Calculated properties

| Formula | Case | Functional | Remark | Result |
|---|---|---|---|---|
| bare C54-TiSi2(001) | reaction C2H3O2* + H2O → AcOH + OH* at a full inhibitor layer of acetic acid (bound by AcOH → C2H3O2* + H*; 3.2 per nm²), 1.57 nm² cell, gas at 10 Pa | transition-state theory on r2SCAN+rVV10 | this method missed its lab check on layers' densities and losses; the slab has a lower form | log10 of the back-reaction rate constant in s⁻¹ at 250 °C 11.5; activation energy from the local Arrhenius slope for gaseous product desorption at 250 °C 1.32 eV; log10 of the pre-exponential factor for product desorption in s⁻¹ at 250 °C 17.4; log10 k_des (k_des in s⁻¹) for the gaseous product at 250 °C 4.7; log10 of the reactive uptake coefficient at 250 °C -9.0 |
| Mo (110), bare | reaction MoF6 → MoF4* + F* + F* at a full inhibitor layer of aniline (bound by aniline → C6H6N* + ½ H2; 2.6 per nm²), less one molecule per cell,, A = 1.54 nm², P = 10 Pa | transition-state theory on optB88-vdW//r2SCAN+rVV10 | not checked against measurements; from a constrained structure, not a true saddle; with estimated vibrations | log10 of the back-reaction rate constant in s⁻¹ at 400 °C 13.0; log10 of the reactive uptake coefficient at 400 °C 0.0 |
| amorphous HfO₂ surface with 6.7 F atoms per nm² | reaction F* + HfCl4 → Cl* + HfFCl3 at a full inhibitor layer of aniline (bound by aniline → aniline*; 3.3 per nm²), A = 1.19 nm², P = 10 Pa | transition-state theory on optB88-vdW//r2SCAN+rVV10 | not checked against measurements; from a constrained structure, not a true saddle; one patch of a glass that a learned potential made; the slab has a lower form; the top may be a constrained point on the way into the layer; with estimated vibrations | log10 of the back-reaction rate constant in s⁻¹ at 250 °C 6.9; log10 of the reactive uptake coefficient at 250 °C -5.3 |
| clean WC(0001) (W-terminated) | reaction [C6H5N]H* + Hf(NMe2)4 → [C6H5N]Hf(NMe2)3* + HNMe2 (Hf(NMe2)4 = tetrakis(dimethylamido)hafnium) at a full inhibitor layer of aniline (bound by aniline → C6H6N* + ½ H2; 3.4 per nm²), A = 0.88 nm², P = 10 Pa | transition-state theory on r2SCAN+rVV10 | not checked against measurements; the layer has a lower form; with estimated vibrations | log10 of the back-reaction rate constant in s⁻¹ at 250 °C 3.7; activation energy from the local Arrhenius slope for gaseous product desorption at 250 °C 0.82 eV; log10 of the pre-exponential factor for product desorption in s⁻¹ at 250 °C 18.4; log10 k_des (k_des in s⁻¹) for the gaseous product at 250 °C 10.6; log10 of the reactive uptake coefficient at 250 °C -5.0 |
| amorphous Al2O3 with 7.2 OH per nm² | reaction [C6H5FN]* + MoCl5 → Cl* + [C6H5FN]MoCl4 at a full inhibitor layer of FC6H4NH2 (bound by FC6H4NH2 + OH* → C6H5NF* + H2O; 3.6 per nm²), 1.11 nm² cell, gas at 10 Pa | transition-state theory on r2SCAN+rVV10 | not checked against measurements; from a constrained structure, not a true saddle; in the adsorbed product the ligand only bridges to the surface; one patch of a glass that a learned potential made; the constraint may raise the top; the slab has a lower form; with estimated vibrations | log10 of the back-reaction rate constant in s⁻¹ at 400 °C 11.8 |
| (0001)-oriented wurtzite ZnO with a hydroxyl-terminated surface carrying 5.6 bridged OH groups/nm² | reaction HfCl4 → HfCl3* + Cl* at a full inhibitor layer of aniline (bound by aniline + OH* → C6H6N* + H2O; 4.9 per nm²), less one molecule per cell,, A = 1.44 nm², P = 10 Pa | transition-state theory on r2SCAN+rVV10 | not checked against measurements; a product has no bond to the surface, and might desorb; a surface atom is drawn up, over an unknown barrier; from a constrained structure, not a true saddle; other bonds change too; the polar slab has an unscreened field; the top may be a constrained point on the way into the layer; with estimated vibrations | log10 of the back-reaction rate constant in s⁻¹ at 250 °C -4.6 |
| bare TiN(100) | reaction [C3H4F3S]* + MoCl5 → Cl* + [C3H4F3S]MoCl4 at a full inhibitor layer of CF3C2H4SH (bound by CF3C2H4SH → C3H4SF3* + ½ H2; 5.6 per nm²), less one molecule per cell,, 1.78 nm² cell, gas at 10 Pa | transition-state theory on r2SCAN+rVV10 | not checked against measurements; from a constrained structure, not a true saddle; in the adsorbed product the ligand only bridges to the surface; other bonds change too; the top may be a constrained point on the way into the layer; with estimated vibrations | log10 of the back-reaction rate constant in s⁻¹ at 400 °C -3.1 |
| Cu (111), bare | reaction Mn(iPr-amd)2 → C16H33MnN4* + H* (by C-H scission; Mn(iPr-amd)2 = bis(N,N'-diisopropylacetamidinato)manganese), A = 1.48 nm², P = 10 Pa | transition-state theory on r2SCAN+rVV10 | this method missed its lab check on sticking probabilities; crowded by its periodic images; with estimated vibrations | log10 of the back-reaction rate constant in s⁻¹ at 250 °C 7.9; log10 of the reactive uptake coefficient at 250 °C 0.0 |
| uncovered cubic TaN(100) in a distorted form | reaction Hf(NMe2)4 → C8H23HfN4* + H* (by C-H scission, on the surface's metal atoms; Hf(NMe2)4 = tetrakis(dimethylamido)hafnium), A = 1.54 nm², P = 10 Pa | transition-state theory on rev-vdW-DF2//r2SCAN+rVV10 | this method missed its lab check on sticking probabilities; a structure isn't fully relaxed; its electronic state is in doubt; the ideal slab's distortion is peculiar to this cell | log10 of the back-reaction rate constant in s⁻¹ at 250 °C 3.3; log10 of the reactive uptake coefficient at 250 °C 0.0 |
| (110)-oriented W with a (2×1) superstructure of O in threefold hollows (one O per two surface W atoms) | reaction MoCl5 → MoCl4* + Cl* at a full inhibitor layer of (dimethylamino)trimethylsilane (bound by SiMe3(NMe2) → SiC3H9* + C2H6N*; 1.2 per nm²), A = 1.70 nm², P = 10 Pa | transition-state theory on r2SCAN+rVV10 | not checked against measurements; with estimated vibrations | log10 of the back-reaction rate constant in s⁻¹ at 400 °C 5.6; lg(rf / s⁻¹) per site, reverse reaction excluded, T = 400 °C 4.1 |
| hydroxylated hexagonal La₂O₃(0001) slab with a surface OH concentration of 10.0 nm⁻² | reaction MoCl5 → MoCl4* + Cl*, A = 1.20 nm², P = 10 Pa | transition-state theory on HSE06-D3(BJ)//r2SCAN+rVV10 | r2SCAN+rVV10 missed its lab check on sticking probabilities; a higher saddle may lie on the way; a lower path may exist; other bonds change too; the slab has a lower form; the surface has many forms, and lower ones may exist | log10 of the back-reaction rate constant in s⁻¹ at 250 °C 9.4 |
| Ru (0001), bare | reaction C6H17N2Si* → CH2* + C5H15N2Si* at a full inhibitor layer of bis(dimethylamino)dimethylsilane (bound by SiMe2(NMe2)2 → SiC6H17N2* + ½ H2; 1.9 per nm²), lateral cell area: 1.57 nm² | transition-state theory on optB88-vdW//r2SCAN+rVV10 | r2SCAN+rVV10 missed its lab check on layers' densities and losses; the products may lie far above their lowest places; with estimated vibrations | log10 of the back-reaction rate constant in s⁻¹ at 250 °C 7.1 |
| wurtzite CoO(0001) with 5.7 bridging OH per nm² (a model of cobalt's native oxide) | reaction Ru(tmm)(CO)3 → C7H5O3Ru* + H* (by C-H scission, and then H2O leaves to the gas; Ru(tmm)(CO)3 = tricarbonyl(trimethylenemethane)ruthenium) at a full inhibitor layer of aniline (bound by aniline + OH* → C6H6N* + H2O; 3.6 per nm²), 1.40 nm² cell, gas at 10 Pa | transition-state theory on rev-vdW-DF2//r2SCAN+rVV10 | not checked against measurements; an upper limit; from a constrained structure, not a true saddle; other bonds change too; this method nearly closes the oxide's gap; with estimated vibrations | log10 of the back-reaction rate constant in s⁻¹ at 250 °C 9.0 |
| hydroxylated ZrO₂(1̄11) in the monoclinic phase, with 4.5 bridging OH/nm² | reaction Mo(cht)(CO)3 → Mo(cht)(CO)2* + CO (Mo(cht)(CO)3 = tricarbonyl(cycloheptatriene)molybdenum), A = 1.33 nm², P = 10 Pa | transition-state theory on ωB97M-V//r2SCAN+rVV10 | r2SCAN+rVV10 missed its lab check on sticking probabilities; a lower, reacted state exists; the saddle may be that of another motion; with estimated vibrations | log10 of the back-reaction rate constant in s⁻¹ at 250 °C 0.4; log10 of the reactive uptake coefficient at 250 °C -14.1 |
| Si(100)-(2×1), with one Cl on each dimer atom | reaction Cl* + HfCp(NMe2)3 → NMe2* + Hf(C5H5)Cl(NMe2)2 (HfCp(NMe2)3 = (cyclopentadienyl)tris(dimethylamido)hafnium), 1.18 nm² cell, gas at 10 Pa | transition-state theory on r2SCAN+rVV10 | this method missed its lab check on sticking probabilities; a lower path may exist | log10 of the back-reaction rate constant in s⁻¹ at 250 °C -8.1; log10 of the reactive uptake coefficient at 250 °C -15.7 |
| amorphous InGaZnO₄ with 6.9×10¹⁴ OH/cm² | reaction O-H* + MoF6 → O-MoF5* + HF (with that O pulled off the surface in the product's settled form), A = 1.16 nm², P = 10 Pa | transition-state theory on HSE06-D3(BJ)//r2SCAN+rVV10 | r2SCAN+rVV10 missed its lab check on sticking probabilities; a lower, reacted state exists; one patch of a glass that a learned potential made; other bonds change too; the slab has a lower form; with estimated vibrations | log10 of the back-reaction rate constant in s⁻¹ at 250 °C 7.5; log10 of the reactive uptake coefficient at 250 °C 0.0 |